First-principles data

IrSb₂ (space group P2₁/c); r2SCAN+rVV10; bulk modulus B_0: 134 GPa